First-principles data

HSE06 ΔSCF on r2SCAN geometries predicts that an O atom (neighbours In at 2.13 Å (which has 4 O), In at 2.13 Å (5 O), Zn at 2.17 Å (4 O), In at 2.27 Å (5 O); 2.28 Å from the defect) at an O vacancy (charge +2; the missing O was bonded to 3 In and 1 Ga; nearest metals In at 2.4 Å, In at 2.6 Å, Ga at 2.7 Å, In at 3.0 Å and Zn at 3.6 Å) in a-InGaZnO4 at a low density of 4.75 g/cm³ (remark: not checked against measurements; a learned potential made the glass; the structure isn't a minimum in HSE06; includes a lasting rearrangement of the glass; without the cell's charged background, about 0.2 eV higher per unit of positive charge) has a core-level O 1s binding-energy shift (relative to its element's mean in the defect-free film) of 0.31 eV. PBEsol ΔSCF on r2SCAN+rVV10 geometries predicts that a surface O atom (bonded to 2 Si, and to Hf of the adsorbate; 1.5 Å below the adsorbate-free surface's top heavy atom; one of 2 alike) beside intact adsorbed HfCl4 on amorphous SiO2 with 4.1 Si-CH3 per nm² (coverage 0.69 per nm²) (remark: its lab check passed, but had no case like this; one small patch, and a learned potential made the glass; at best metastable, as a reacted form is lower) has a core-level O 1s binding energy (from the vacuum level of the adsorbate-free surface, calibrated to one measured line) of 537.78 eV and a core-level O 1s binding-energy shift (relative to the substrate's own line) of 0.48 eV.